First-principles data

formula  space group  system  theory  remark  defect formation energy [eV]
ordered CdS0.4Se0.6  I-4m2, #119  neutral native cadmium interstitial (Cd(i)), vs. pure elements, 30 atoms/cell  LDA  doubtful: it includes the strain energy of another functional's geometry  1.75
Pt3NbCa2Ge4  P-4m2, #115  neutral interstitial hydrogen atom (H(i)), vs. pure elements, 30 atoms/cell  r2SCAN  -  0.25
ZnNiPt2  P4/mmm, #123  neutral interstitial hydrogen atom (H(i)), vs. pure elements, 32 atoms/cell  PBEsol  doubtful: the cells may be in different spin or electronic states, so their differences needn't come from the stated change  0.25
Al2W3Zr3C4  P-3m1, #164  neutral aluminum monovacancy (V(Al)), vs. pure elements, 48 atoms/cell  PBEsol  -  2.98
TaPO5  P4/nmm, #129  neutral native oxygen interstitial (O(i)), vs. pure elements, 28 atoms/cell  r²SCAN+rVV10  -  1.75
Ir2K3O6  R-3, #148  neutral iridium monovacancy (V(Ir)) (site 1 of 3), vs. pure elements, 44 atoms/cell  PBEsol  doubtful: the cells may be in different spin or electronic states, so their differences needn't come from the stated change  2.27
Zn2PBr  I-42d, #122  neutral zinc monovacancy (V(Zn)), vs. pure elements, 32 atoms/cell  PBEsol  -  1.36
Pb2IrLiO6  R3, #146  neutral native lithium interstitial (Li(i)), vs. pure elements, 30 atoms/cell  r2SCAN  -  -2.34
AgYCa2  P4mm, #99  neutral yttrium monovacancy (V(Y)), vs. pure elements, 32 atoms/cell  SevenNet-0 (machine-learned potential)  -  0.67
KMgH9C2O10  P-1, #2  neutral hydrogen monovacancy (V(H)) (site 4 of 5), vs. pure elements, 46 atoms/cell  r2SCAN  -  3.19
ZnCrSF5  P1, #1  neutral chromium-on-zinc antisite (Cr(Zn)) (3-fold site), vs. pure elements, 32 atoms/cell  HSE06  -  -0.85
Sn4ZrS2Se8  P3m1, #156  neutral tin monovacancy (V(Sn)) (site 3 of 4), vs. pure elements, 45 atoms/cell  LDA  doubtful: it includes the strain energy of another functional's geometry  4.48